First-principles data

According to r²SCAN on r²SCAN+rVV10 geometries, the reaction Si-O + CH3OH → Si-OCH3 + H-O of one molecule with one Si-O bond in SiO₂ in the amorphous state (at one 1.62 Å bond picked as typical, with the attacked Si bonded to 4 O, and the leaving O to 2 Si at an angle of 142° to the bond) (remark: barely checked against measurements; a learned potential made the glass; probably about 0.2 eV too low, to judge by coupled cluster on molecules) has a transition state energy E_TS (referenced to the free gas and pristine glass) of 1.66 eV and a ΔE‡ relative to the molecule's lowest minimum beside the bond of 1.86 eV. According to ωB97M-V//r²SCAN+rVV10, the reaction [C2H2N3]* + Hf(NMe2)4 → NMe2* + [C2H2N3]Hf(NMe2)3 (Hf(NMe2)4 = tetrakis(dimethylamido)hafnium) at a full inhibitor layer of 1,2,4-triazole (bound by triazole + NH2* → C2H2N3* + NH3; 3.4 per nm²), less one molecule per cell, on amorphous Si3N4 with 4.3 NH2 and 4.3 NH per nm² (1.16 nm² cell) (remark: not checked against measurements; its edge-sharing tetrahedra may be unusually reactive; one patch of a glass that a learned potential made; the slab has a lower form) has an energy of the transition state with respect to the separated reactants of 0.36 eV, a reaction barrier from the adsorbed state of 1.94 eV, an energy change of reaction from isolated reactants to adsorbed products of -1.75 eV and a reaction energy between isolated reactants and isolated products of -0.83 eV.